B2 ZrCo (Pm-3m), (110) surface, 11.1 Å film / r2SCAN (remark: not the ground state) / mean density of states in a window of roughly ±0.2 eV centred on E_F: 0.624 states/eV per atom / spin polarization near the Fermi level: 19.52 % / maximum atom-resolved spin moment: 1.489 Bohr magnetons
tetragonal La6AgGa(100) surface (I4/mmm, tetragonal), d_slab = 8.0 Å / HSE06 / work function: 2.9 eV
monoclinic caesium trifluoromethoxide (CsCOF3) (P21/c, monoclinic) / r2SCAN+D4 / formation energy from the elements: -2.2 eV per atom
orthorhombic Pd2CuAl (Pmmm, orthorhombic) / PET-OMAD-S (machine-learned potential) (remark: doubtful: it relaxed to a cell whose proportions differ from the given one's by over 8%) / atomic volume: 13 Å^3/atom
cubic HfZrWIr (F-43m, cubic) / LDA / atomic volume: 17 Å^3/atom
CaRuIrSi2 (I-4m2) / LDA / mean density of states in a window of roughly ±0.4 eV centred on E_F: 0.417 states/eV per atom
cubic Cr4AgZnSe8 (F-43m, cubic) / r2SCAN / mass density: 5.634 g cm⁻³ / nearest-neighbor distance averaged over all atoms: 2.498 angstrom / length of lattice vector a: 10.61 angstrom / average distance from Se to its 4 nearest neighbors: 2.530 angstrom
trigonal Y2SSeH2(11-20) surface (P-3m1, trigonal), d_slab = 5.6 Å / r2SCAN+rVV10 / ionisation energy: 5.0 eV
cubic YCu6O8Cl (Fm-3m, cubic), Zn_Cu, substituted fraction x = 1/12 / LDA (remark: doubtful: it includes the strain energy of another functional's geometry) / substitutional energy: -1.4 eV
rhombohedral NiAl6(10-10) surface (R-3, rhombohedral), d_slab = 10.5 Å / r2SCAN / nearest-neighbor distance averaged over all atoms: 2.523 angstrom / distance between the top and bottom atomic planes of the slab: 9.772 angstrom / shortest interatomic distance d_min: 2.342 angstrom
trigonal Ti2TaB6 (P-31m, trigonal) / rMS-RPBEl / mean density of states in a window of roughly ±0.4 eV centred on E_F: 0.216 states/eV per atom
ilmenite-type zinc metagermanate(10-11) surface, d_slab = 12.4 Å / HSE06 / calculated band-gap energy: 3.6 eV
hexagonal Ag3ZnIn3 (P63/mmc, hexagonal) / PET-OMAD-S (machine-learned potential) (remark: doubtful: the cell is unstable against strain in DFT) / elastic stiffness c44: 13.21 GPa / ν_VRH: 0.438 / longitudinal sound velocity v_l (polycrystalline): 3.025 km s⁻¹ / shear sound speed (polycrystalline): 1.006 km s⁻¹ / θ_D^el: 126.2 K
PtNi2Cu5 (I4/mmm), (100) surface, 5.4 Å film / HISS / mean density of states in a window of roughly ±0.2 eV centred on E_F: 0.223 states/eV per atom / spin polarization near the Fermi level: 11.77 % / maximum atom-resolved spin moment: 1.047 Bohr magnetons
tetragonal V5Al3(100) surface (I-4m2, tetragonal), d_slab = 7.4 Å / WC / mean density of states in a window of roughly ±0.2 eV centred on E_F: 1.021 states/eV per atom
lanarkite-type lead oxymolybdate, H_O (site 3 of 4), substituted fraction x = 1/20 / PBE0-1/3 (remark: doubtful: differences from other cells or methods may come from unequal k-meshes, smearings or other settings) / maximum atom-resolved spin moment: 0.440 Bohr magnetons
Hf2ZrTiN2 (Amm2), (010) surface, 15.0 Å film / PBEsol / work function: 3.6 eV
orthorhombic Pd2NiTe2 (Ibam, orthorhombic) / r2SCAN+rVV10 / mean density of states in a window of roughly ±0.2 eV centred on E_F: 0.585 states/eV per atom
tetragonal Ca5AuZn4 (P4/mmm, tetragonal), Sr_Ca (site 2 of 3), 10% Sr doping / HLE17 / mean density of states in a window of roughly ±0.4 eV centred on E_F: 0.751 states/eV per atom
triclinic Ti8Ta2Rh (P-1, triclinic), Mn_Ti (next to 1 Rh, 1 Ta and 9 Ti), substituted fraction x = 1/24 / r2SCAN / mean density of states in a window of roughly ±0.4 eV centred on E_F: 1.174 states/eV per atom
Ta4NbCN4 (P3m1), Sb substituting for Nb, 1 in 4 / LAK / mean density of states in a window of roughly ±0.4 eV centred on E_F: 0.287 states/eV per atom
tetragonal TaIr2Cu (P4/mmm, tetragonal) / r2SCAN / length of lattice vector a: 3.998 angstrom / length of lattice vector c: 3.591 angstrom
tetragonal CsLiMnTe2 (I-4m2, tetragonal), neutral Mn_i, 45-atom supercell, elemental reference states / PBEsol (remark: not the ground state) / E_f: 2.1 eV
hexagonal WAl5 (P6322, hexagonal) / r2SCAN / mean density of states in a window of roughly ±0.4 eV centred on E_F: 0.188 states/eV per atom